At the PBEsol level, a (100) film of SrMg2Ag4 (thickness t ≈ 11 Å (ordered-cell indices), Zn substitution at the outermost Ag sites) shows a vacuum work function of 4.01 eV.
According to SCAN+rVV10, a (001) slab of WSTe in F-43m, No. 216 (thickness t = 15.2 Å) has a vacuum work function of 4.80 eV.
At the N12 level, a (11-20) film of ScInAl (ca. 14 Å thick) shows a vacuum work function of 3.94 eV.
According to r2SCAN+D3(BJ), a sheet of LuHCl in R-3m, No. 166 (2-layer) (remark: doubtful) has a vacuum work function of 3.04 eV.
According to LDA, a (110) slab of Y3CoTe in P21/m, No. 11 (thickness t = 10.4 Å) has a vacuum work function of 3.49 eV.
According to HSE12, a (001) slab of OsAl2 in I4/mmm, No. 139 (thickness t = 8.3 Å) (remark: doubtful) has a vacuum work function of 2.60 eV.
At the r2SCAN+SOC level, a (010) slab of TaNb2Mo3 in Amm2, No. 38 (thickness t = 6.4 Å) shows a vacuum work function of 3.75 eV.
According to HSE06, a (101) film of Nb5Al3 (thickness ≈ 11 Å, Ta substituted for the outermost Nb) has a vacuum work function of 4.38 eV.
According to r²SCAN, the (001) surface of RuIr in Pmma (4.7 Å film) has a vacuum work function of 5.36 eV.
At the r²SCAN level, a (11-20) film of SrAl (thickness ≈ 9 Å, Sn substituted for the outermost Al) shows a vacuum work function of 3.29 eV.
According to BEEF-vdW, the (110) surface of ScIrCoGa in F-43m (12.9 Å film) has a vacuum work function of 4.37 eV.
According to PBEsol, a (10-10) slab of Mg3Y3IrZn2 in P-62m, No. 189 (thickness t = 12.3 Å) has a vacuum work function of 3.10 eV.
At the HSE06 level, a (001) slab of cubic Zr2C (thickness t = 7.0 Å) shows a vacuum work function of 3.50 eV.
At the HSE06 level, a (101) slab of FeIr3Ga2 in P4/mmm, No. 123 (thickness t = 11.4 Å) shows a vacuum work function of 4.52 eV.
According to r2SCAN+SOC, the (100) surface of YRh2Zn4 in P42/mnm (3.7 Å film) has a vacuum work function of 4.09 eV.
According to PBEsol, a (10-10) slab of Ir2B3 in P63/mmc, No. 194 (thickness t = 8.0 Å) has a vacuum work function of 5.26 eV.
According to r²SCAN, a (101) slab of MoPt5Cu4 in P4/mmm, No. 123 (thickness t = 10.9 Å) has a vacuum work function of 4.99 eV.
According to rMS-RPBEl, the (110) surface of AuAl in P4/nmm (10.0 Å film) has a vacuum work function of 4.42 eV.
At the PBEsol level, a (110) slab of Ti2NbIn in P4/mmm, No. 123 (thickness t = 9.4 Å) shows a vacuum work function of 4.49 eV.
According to HSEsol, the (100) surface of TaNb2Ge2 in P4/mbm (3.4 Å film) has a vacuum work function of 4.37 eV.
According to PBEsol, a (10-10) slab of AgCuF6 in R-3, No. 148 (thickness t = 6.1 Å) has a vacuum work function of 8.45 eV.
At the HSE06 level, a (010) slab of Nb5TiC6 in C2/m, No. 12 (thickness t = 14.1 Å) shows a vacuum work function of 3.77 eV.
At the PBEsol+SOC level, a (111) film of Pt (thickness ≈ 9 Å, Co substituted for the outermost Pt) shows a vacuum work function of 4.84 eV.
At the r2SCAN+rVV10 level, a sheet of NbCrS5 in P21/m, No. 11 (2-layer) shows a vacuum work function of 5.23 eV.
According to r²SCAN, a (110) slab of La2ScZn in P4mm, No. 99 (thickness t = 10.0 Å) has a vacuum work function of 2.95 eV.
According to r²SCAN, a (001) slab of ZrTa2C3 in I4/mmm, No. 139 (thickness t = 13.5 Å) has a vacuum work function of 3.66 eV.
At the r²SCAN level, a (001) slab of MnFeB3 in Cmcm, No. 63 (thickness t = 10.3 Å) shows a vacuum work function of 5.17 eV.
According to PBEsol, a (11-20) slab of AuAgCuIn in P3m1, No. 156 (thickness t = 7.5 Å) has a vacuum work function of 4.37 eV.
According to r²SCAN, a (100) film of Pd8Au3 (thickness ≈ 8 Å, indexed as {510} in the underlying cubic cell, Pt substituted for the outermost Pd) has a vacuum work function of 5.25 eV.
According to HSE06, a (110) slab of Ru2GeSi in Fm-3m, No. 225 (thickness t = 6.3 Å) has a vacuum work function of 4.81 eV.
At the r²SCAN level, a (11-20) slab of Hf4C2SbAs in P-6m2, No. 187 (thickness t = 5.1 Å) shows a vacuum work function of 3.94 eV.
According to HSE06, the (001) surface of WPt12 in Im-3 (11.1 Å film) has a vacuum work function of 5.46 eV.